First-principles data

C3 N4 Ti5 Zr2 (#160), +2.4% biaxial strain in the (0001) plane, other dimensions held by AM05 → theoretical band gap E$_{g}$ 0.00 eV
RbO4Cl (P42/nmc) by DFT-PBEsol (remark: doubtful) → reciprocal of the direction-averaged inverse hole effective mass 3.034 m0
Ta1 Ti6 Zr1 (#38) by DFT-PBEsol → theoretical band gap E$_{g}$ 0.00 eV
ordered Hg$_{0.5}$Cd$_{0.5}$S$_{0.5}$Se$_{0.5}$ (#8) by Stillinger-Weber (force field) → bulk elastic modulus 58 GPa